First-principles data

Compound; Space group; Method; Calculated band-gap energy [eV]; experiment
4H-silicon carbide; P63mc; GW (G₀W₀@HSE06); 3.4; band gap 3.26 eV (4H, indirect)
Cu2ZnSiSe2Te2; Fmm2; evGW@r2SCAN; 0.8; -